Compound; Space group; System; Method; Remark; Result; observed
PtPdSe4; C2/m; biaxial ε_∥ = +0.75%, (100) plane; PBEsol+DMFT; -; computed E_g 0.0 eV; -
GaVO4; P2/c; on the lattice of GaTaO4; MACE-MPA-0 (machine-learned potential); without LO-TO splitting; ω_max(Γ) 701 cm-1; -
Fe2GaAl; I4/mmm; -; DFT-PBEsol; -; net spin moment 0.3 μB/atom; -
Tl4H4Te3Se; P1; -; r2SCAN+rVV10; doubtful: it includes the strain energy of another functional's geometry; excess enthalpy over a mechanical mixture of P-1 TlHSe and P-1 TlHTe 3.445 meV atom⁻¹; -
Cs4KClI4; Immm; -; DFT-PBEsol; -; "Hill-averaged shear modulus G_H 4.98 GPa; polycrystalline Young's modulus (Hill) 12.98 GPa; maximum zone-centre vibrational frequency of the computational cell 127.6 cm-1; VRH Poisson's ratio 0.303; longitudinal acoustic velocity (polycrystalline average) 2.196 km s⁻¹; transverse elastic wave velocity in the polycrystal 1.168 km s⁻¹"; -
HfN2O6F2; P-3m1; -; rVV10; -; formation energy from the elements -1.0 eV per atom; -
cubic zinc(II) selenide; -; -; DFT (LDA); -; bulk elastic modulus 72 GPa; bulk modulus 62 GPa (zincblende, ultrasonic)
scheelite-type zirconium germanate; -; biaxial ε_∥ = +3%, (001) plane; DFT (LDA); -; computed direct band gap 3.482 eV; -
NiRhAl3; Cmcm; -; DFT-PBEsol; -; volume 13 Å³/atom; -
Ca4ZnCdAs4; Cm; -; DFT-PBEsol; -; volume 24 Å³/atom; -
TaRuSi; Cmcm; -; DFT-r2SCAN; -; "electronic DOS in a window of about ±0.2 eV centered on the Fermi energy 0.561 states/eV per atom; isotropically averaged Drude plasma energy 4.557 eV; orientationally averaged ρλ figure of merit 11.41 10⁻¹⁶ Ω m²"; -
Ru5Ge2Si3; P4/mmm; -; DFT-PBEsol; -; bulk resistivity at room temperature 5 μΩ·cm; -
K2ZrH6; P-62m; -; DFT-HSE06; without LO-TO splitting; ω_max(Γ) 1399 cm-1; -
In4PAsSb2; Pmm2; biaxial ε_∥ = +0.5%, (001) plane; optPBE-vdW; -; volume 33 Å³/atom; -
Sc3GeTe2; Immm; lattice fixed to that of Sc3SiTe2; DFT-HSE06; without LO-TO splitting; ω_max(Γ) 254 cm-1; -
K4SSe; C2/m; lattice fixed to that of Tl4SSe; DFT-HSE06; -; computed E_g 1.9 eV; -